First-principles data

Crystal & Case & Method & Remark & Initial-state In 1s binding-energy shift (relative to its element's mean in the defect-free film) [eV] & Initial-state In 1s binding-energy shift (relative to the same atom without the defect) [eV] \\
\hline
amorphous 4:1:1 indium-gallium-zinc oxide & In atom (with a share of the trapped electrons; neighbours O at 2.01, 2.16 and 2.19 Å; nearest metal In at 2.74 Å; 4.03 Å from the defect) at interstitial H (charge -1; as a hydroxyl; nearest metals In at 2.6 Å, In at 2.7 Å, In at 2.7 Å, In at 3.0 Å and In at 3.1 Å) & r2SCAN & not checked against measurements; a learned potential made the glass; it may ionize in a larger cell; metals trap two of the electrons, and in HSE06 such forms are almost never as stable as charge +1; without the cell's charged background, about 0.2 eV higher per unit of positive charge; with the core hole its sign may differ & 0.01 & 0.14 \\
amorphous In-Ga mixed oxide with a molar In-to-Ga ratio of 2:1 & In atom (neighbours O at 2.06, 2.13, 2.14, 2.20 and 2.24 Å; nearest metal Ga at 3.05 Å; 2.21 Å from the defect) at an O vacancy (charge +2; the missing O was bonded to 1 In and 2 Ga; nearest metals Ga at 2.1 Å, In at 2.2 Å, Ga at 2.6 Å, Ga at 2.8 Å and In at 3.6 Å) & r2SCAN & not checked against measurements; a learned potential made the glass; includes a lasting rearrangement of the glass; without the cell's charged background, about 0.2 eV higher per unit of positive charge; with the core hole its sign may differ & 0.67 & 0.61 \\
amorphous In-Ga mixed oxide with a molar In-to-Ga ratio of 1:1 & In atom (bonded to 6 O; 3.92 Å from the defect) at interstitial H (charge -1; as a hydroxyl; nearest metals Ga at 2.3 Å, In at 2.6 Å, In at 2.7 Å, Ga at 2.7 Å and Ga at 2.7 Å) & r2SCAN & not checked against measurements; a learned potential made the glass; metals trap two of the electrons, and in HSE06 such forms are almost never as stable as charge +1; includes a lasting rearrangement of the glass; without the cell's charged background, about 0.2 eV higher per unit of positive charge; with the core hole its sign may differ & -0.22 & 0.10 \\
amorphous 3:1:1 indium-gallium-zinc oxide & In atom (with a share of the trapped electrons; neighbours O at 2.12, 2.23, 2.25 and 2.28 Å; H at 2.03 Å; nearest metal Ga at 2.76 Å; 1.98 Å from the defect) at an O vacancy with one H 2.8 Å away (charge -1; as H on metal; the missing O was bonded to 3 In and 1 Ga; the metals nearest to the vacant site are Ga at 1.4 Å, In at 2.0 Å, In at 2.5 Å, In at 3.6 Å and Ga at 3.9 Å) & r2SCAN & not checked against measurements; a learned potential made the glass; metals trap two of the electrons, and in HSE06 such forms are almost never as stable as charge +1; without the cell's charged background, about 0.2 eV higher per unit of positive charge; with the core hole its sign may differ & 0.35 & 0.51 \\
amorphous 2:3:1 indium-gallium-zinc oxide & In atom (bonded to 5 O; 3.50 Å from the defect) at interstitial H (charge -1; as H on metal; nearest metals Ga at 1.9 Å, In at 1.9 Å, Ga at 3.0 Å, Ga at 3.2 Å and Ga at 3.3 Å) & r2SCAN & not checked against measurements; a learned potential made the glass; usually not the lowest form at this charge; without the cell's charged background, about 0.2 eV higher per unit of positive charge; with the core hole its sign may differ & -0.41 & -0.11 \\
amorphous phase of InGaZnO4 (3 K/ps quench) & In atom (bonded to 4 O and 1 H; to 6 O without the defect; 2.03 Å from the defect) at an O vacancy with one H 3.6 Å away (charge -1; as H on metal; the missing O was bonded to 2 In and 1 Zn; the metals nearest to the vacant site are Zn at 1.4 Å, Ga at 1.5 Å, In at 2.4 Å, Zn at 2.9 Å and Zn at 3.5 Å) & r2SCAN & not checked against measurements; a learned potential made the glass; metals trap two of the electrons, and in HSE06 such forms are almost never as stable as charge +1; without the cell's charged background, about 0.2 eV higher per unit of positive charge; with the core hole its sign may differ & 0.28 & 0.47 \\
amorphous In-Zn mixed oxide with a molar In-to-Zn ratio of 2:1 & In atom (bonded to 6 O; 3.82 Å from the defect) at an O vacancy (charge 0; the missing O was bonded to 2 In and 1 Zn; nearest metals In at 1.5 Å, In at 1.9 Å, Zn at 2.1 Å, Zn at 3.6 Å and In at 3.6 Å) & r2SCAN & not checked against measurements; a learned potential made the glass; includes a lasting rearrangement of the glass; with the core hole its sign may differ & 0.40 & -0.07 \\
amorphous 3:2:1 indium-gallium-zinc oxide & In atom (bonded to 5 O; 3.93 Å from the defect) at an O vacancy (charge 0; the missing O was bonded to 3 In and 1 Ga; nearest metals Ga at 1.6 Å, In at 2.0 Å, In at 2.6 Å, In at 2.6 Å and In at 3.6 Å) & r2SCAN & not checked against measurements; a learned potential made the glass; with the core hole its sign may differ & 0.84 & 0.01 \\
amorphous In-Zn mixed oxide with a molar In-to-Zn ratio of 5:1 & In atom (bonded to 5 O; 2.75 Å from the defect) at interstitial H (charge +1; as a hydroxyl; nearest metals In at 2.6 Å, In at 2.8 Å, In at 2.9 Å, In at 2.9 Å and In at 3.1 Å) & r2SCAN & not checked against measurements; a learned potential made the glass; without the cell's charged background, about 0.2 eV higher per unit of positive charge; with the core hole its sign may differ & 0.33 & 0.28 \\
amorphous In-Zn mixed oxide with a molar In-to-Zn ratio of 1:2 & In atom (bonded to 6 O; 2.98 Å from the defect) at interstitial H (charge -1; as H on metal; nearest metals Zn at 1.8 Å, In at 2.0 Å, Zn at 2.8 Å, Zn at 3.0 Å and In at 3.0 Å) & r2SCAN & not checked against measurements; a learned potential made the glass; usually not the lowest form at this charge; without the cell's charged background, about 0.2 eV higher per unit of positive charge; with the core hole its sign may differ & 0.15 & -0.06 \\
amorphous In-Zn mixed oxide with a molar In-to-Zn ratio of 1:1 & In atom (with a share of the trapped electrons; neighbours O at 2.10, 2.13, 2.15 and 2.26 Å; nearest metal In at 2.67 Å; 4.56 Å from the defect) at interstitial H (charge -1; as a hydroxyl; nearest metals In at 2.6 Å, Zn at 2.6 Å, In at 2.6 Å, In at 2.9 Å and Zn at 2.9 Å) & r2SCAN & not checked against measurements; a learned potential made the glass; metals trap two of the electrons, and in HSE06 such forms are almost never as stable as charge +1; includes a lasting rearrangement of the glass; without the cell's charged background, about 0.2 eV higher per unit of positive charge; with the core hole its sign may differ & 0.12 & 0.14 \\
In2O3 (amorphous) & In atom (bonded to 5 O and 1 H; to 6 O without the defect; 2.17 Å from the defect) at an O vacancy holding two H (charge 0; as two H on metals; the missing O was bonded to 4 In; nearest metals In at 2.0 Å, In at 2.2 Å, In at 2.3 Å, In at 2.4 Å and In at 3.3 Å) & r2SCAN & not checked against measurements; a learned potential made the glass; with the core hole its sign may differ & 0.08 & 0.39 \\
amorphous In-Ga mixed oxide with a molar In-to-Ga ratio of 3:1 & In atom (bonded to 6 O; 2.94 Å from the defect) at an O vacancy (charge +2; the missing O was bonded to 2 In and 1 Ga; nearest metals Ga at 2.3 Å, In at 2.5 Å, In at 2.5 Å, Ga at 2.6 Å and In at 2.9 Å) & r2SCAN & not checked against measurements; a learned potential made the glass; without the cell's charged background, about 0.2 eV higher per unit of positive charge; with the core hole its sign may differ & 0.35 & 0.29 \\
amorphous In-Ga-Zn oxide (In:Ga:Zn = 10:1:1) & In atom (bonded to 5 O; 3.48 Å from the defect) at interstitial H (charge +1; as a hydroxyl; nearest metals In at 2.6 Å, In at 2.6 Å, Zn at 2.7 Å, In at 2.8 Å and In at 3.3 Å) & r2SCAN & not checked against measurements; a learned potential made the glass; without the cell's charged background, about 0.2 eV higher per unit of positive charge; with the core hole its sign may differ & 0.21 & -0.02 \\
amorphous 3:1:2 indium-gallium-zinc oxide & In atom (bonded to 5 O; to 6 O without the defect; 2.35 Å from the defect) at an O vacancy (charge +2; the missing O was bonded to 4 In; nearest metals In at 2.3 Å, In at 2.4 Å, In at 2.5 Å, In at 2.6 Å and Ga at 3.5 Å) & r2SCAN & not checked against measurements; a learned potential made the glass; without the cell's charged background, about 0.2 eV higher per unit of positive charge; with the core hole its sign may differ & 0.48 & 0.49 \\
amorphous In-Ga-Zn oxide (In:Ga:Zn = 2:1:2) & In atom (bonded to 5 O; 3.87 Å from the defect) at interstitial H (charge +1; as a hydroxyl; nearest metals Ga at 2.4 Å, Zn at 2.4 Å, Ga at 2.9 Å, Zn at 3.0 Å and In at 3.3 Å) & r2SCAN & not checked against measurements; a learned potential made the glass; without the cell's charged background, about 0.2 eV higher per unit of positive charge; with the core hole its sign may differ & 0.48 & 0.02 \\